Computed values

tetragonal Ga4Ag8Y (I4/mmm, #139) by r²SCAN => Re εr at 633 nm wavelength -16, imaginary dielectric function ε2(633 nm) 21
orthorhombic In3GeO6 (Cmc2_1, #36) by r²SCAN => wavelength at the reflectance minimum 580 nm, R at the reflectance dip 1 %
orthorhombic CuSr (Pnma, #62) by r²SCAN => abs(CQ) for Cu 18.1 MHz, highest zero-field quadrupole resonance frequency of the Cu nuclei 10.3 MHz
monoclinic AuLiI4 (P2_1/c, #14) by r²SCAN+rVV10 => gold 5d occupation number per atom 9.4, occupied Au 5d band centre relative to the VBM -4.08 eV, iodine 5p occupation number per atom 5.3, occupied I 5p band centre relative to the VBM -1.68 eV
monoclinic GaFrS2 (C2/c, #15) by HSE => calculated direct gap Eg^dir 4.16 eV, calculated band gap in the presence of spin-orbit coupling 4.14 eV, calculated SOC-corrected minimum direct gap 4.15 eV
monoclinic Ru2O5 (C2/c, #15) by r²SCAN => resistivity–mean free path product along the worst axis 812 ×10⁻¹⁶ Ω m²
cubic FeC4PH12Br4 (F-43m, #216) by r²SCAN+rVV10 => largest spin magnetic moment in an atom-centered sphere 3.77 μB
Sc6As3P2Te (C2/m) by r²SCAN => mean net atomic charge of Sc from Bader analysis 1.67 e, mean net atomic charge of As from Bader analysis -1.71 e, mean net atomic charge of P from Bader analysis -1.81 e, mean net atomic charge of Te from Bader analysis -1.27 e
Sc3Zr2 (C2/m) by r²SCAN => minimum Zr–Zr interatomic distance 2.83 Å, Sc–Zr nearest-neighbor distance 2.90 Å, minimum Sc–Sc interatomic distance 3.20 Å
monoclinic NdKSiS4 (P2_1, #4) by r²SCAN+rVV10 => second-order elastic constant C11 67.8 GPa, second-order elastic constant C12 15.6 GPa, second-order elastic constant C13 15.5 GPa, second-order elastic constant C22 60.7 GPa, second-order elastic constant C23 10.4 GPa, second-order elastic constant C33 43.2 GPa
monoclinic SnB12H12 (C2/c, #15) by r²SCAN => cell volume per atom 10 Å^3/atom
hexagonal AlSc6Te2 (P-62m, #189) by r²SCAN => Sc–Al nearest-neighbor distance 2.76 Å, Sc–Te nearest-neighbor distance 2.96 Å
Cs3Ga3V4O16 (P-1) by r²SCAN shifted to the HSE06 gap => refractive index at 589 nm in a direction 23° from the b axis 1.87, principal refractive index at 589 nm (31° from a) 1.93, refractive index (589 nm, 11° from c) 1.94
orthorhombic GaNaK2P2 (Ibam, #72) by r²SCAN+rVV10 shifted to the HSE06 gap => long-wavelength index of refraction 2.50, high-frequency dielectric constant 6.25, index of refraction at 589 nm 2.83, zero-frequency electronic birefringence Δn(0) 0.146, Δn at 589 nm 0.168, photon energy at which the direct absorption coefficient reaches 1 μm⁻¹ 2.39 eV
tetragonal Al2Cu2Ba (I4/mmm, #139) by r²SCAN => CIELAB lightness L* 81, color coordinate a* 4, CIE 1976 b* coordinate -2, chroma C* 4
Cr2CoNi3 (P2/c) by r²SCAN => mean net atomic charge of Cr from Bader analysis 0.69 e, mean net atomic charge of Co from Bader analysis -0.16 e, mean net atomic charge of Ni from Bader analysis -0.41 e